Simulation summary

r²SCAN gives the (110) surface of V3SiC (Cmcm) (5.8 Å film) a density of states within about 0.2 eV of the Fermi level of 0.841 states/eV per atom.
GGA-PBEsol predicts that a SmNi4Sn2(100) slab (I4/mcm) (7.6 Å thick layer) has a density of states within about 0.2 eV of the Fermi level of 2.201 states/eV per atom, a spin polarisation near the Fermi level of 61.77 % and a largest spin moment on one atom of 5.636 μB.
LDA predicts that a CoCu3Al(110) slab (I4mm) (5.6 Å thick layer) has a density of states within about 0.2 eV of the Fermi level of 0.837 states/eV per atom, a spin polarisation near the Fermi level of -48.69 % and a largest spin moment on one atom of 1.599 μB.
r2SCAN+rVV10 predicts that an Ag2CuAl2(10-11) slab (R-3m) (9.9 Å thick layer) has a density of states within about 0.2 eV of the Fermi level of 0.306 states/eV per atom.
SG4 predicts that MgLa2NbO6 (R-3) has a density of states within about 0.2 eV of the Fermi level of 0.494 states/eV per atom.
r²SCAN gives the (11-20) surface of V2ZnN (R-3m) (7.1 Å film) a density of states within about 0.2 eV of the Fermi level of 0.604 states/eV per atom.
r2SCAN+D3(BJ)-ATM predicts that a Ti4RuAg(110) slab (P4/mmm) (6.4 Å thick layer) has a density of states within about 0.2 eV of the Fermi level of 1.226 states/eV per atom.
r²SCAN gives the (0001) surface of TiRh3 (P63/mmc) (10.8 Å film) a density of states within about 0.2 eV of the Fermi level of 0.882 states/eV per atom.
r2SCAN+SOC gives Zn2ZrGe2 (Cmcm) a density of states within about 0.2 eV of the Fermi level of 0.275 states/eV per atom.
mBEEF predicts that a CaPtP(11-20) slab (P63/mmc) (8.0 Å thick layer) has a density of states within about 0.2 eV of the Fermi level of 0.644 states/eV per atom.
r²SCAN predicts that a (100) film of BaZnAl3 (about 13 Å thick, with cadmium in place of the outermost zinc) (remark: doubtful) has a density of states within about 0.2 eV of the Fermi level of 0.401 states/eV per atom.
GGA-PBEsol gives a SrMgPdGe2(100) slab (I-4m2) (4.3 Å thick layer) (remark: doubtful) a density of states within about 0.2 eV of the Fermi level of 0.558 states/eV per atom.
HISS gives a SrMg4Ga2(100) slab (Cmmm) (9.0 Å thick layer) (remark: doubtful) a density of states within about 0.2 eV of the Fermi level of 0.379 states/eV per atom.
LDA gives a (100) film of ZrTiAg (about 9 Å thick, with Li for the outermost Ag) a density of states within about 0.2 eV of the Fermi level of 1.222 states/eV per atom, a spin polarisation near the Fermi level of 8.23 % and a largest spin moment on one atom of 0.983 μB.
GGA-PBEsol gives ScSnO2 (R-3m) a density of states within about 0.2 eV of the Fermi level of 0.105 states/eV per atom, a shear modulus (Hill average) of 54.60 GPa, a Young's modulus (Hill average) of 143.2 GPa, an elastic constant C11 of 222.4 GPa, an elastic constant C12 of 81.04 GPa and an elastic constant C13 of 54.81 GPa.
r²SCAN predicts that the (10-10) surface of CrPdAs (P-62m) (16.8 Å film) has a density of states within about 0.2 eV of the Fermi level of 0.300 states/eV per atom, a spin polarisation near the Fermi level of 37.30 % and a largest spin moment on one atom of 3.767 μB.
GGA-PBEsol predicts that a NbMo6(10-10) slab (R-3) (6.8 Å thick layer) has a density of states within about 0.2 eV of the Fermi level of 1.072 states/eV per atom.
vdW-DF3-opt2 predicts that a (101) film of Mg3Zr4 (~9 Å slab cut parallel to {771} of the cubic parent structure, with In occupying the outermost Mg sites) has a density of states within about 0.2 eV of the Fermi level of 1.028 states/eV per atom.
LDA gives a sheet of SnGeSe3 (P-31m) (2-layer slab) a density of states within about 0.2 eV of the Fermi level of 0.472 states/eV per atom.
HSE predicts that Mn2AuN (R-3m) has a density of states within about 0.2 eV of the Fermi level of 0.424 states/eV per atom, a spin polarisation near the Fermi level of 10.14 % and a largest spin moment on one atom of 3.215 μB.
HSE predicts that W4Mo2C3 (Cm) has a density of states within about 0.2 eV of the Fermi level of 0.479 states/eV per atom.
optB88-vdW gives PdCu2Sn2 (P-6m2) a density of states within about 0.2 eV of the Fermi level of 0.298 states/eV per atom.
SOGGA predicts that the (11-20) surface of Ti4C2PSe (P-6m2) (6.4 Å film) has a density of states within about 0.2 eV of the Fermi level of 0.549 states/eV per atom.
r²SCAN predicts that a (001) film of Ta3Mo (approx. thickness: 11 Å, orientation: {332} (parent cubic basis)) has a density of states within about 0.2 eV of the Fermi level of 0.866 states/eV per atom.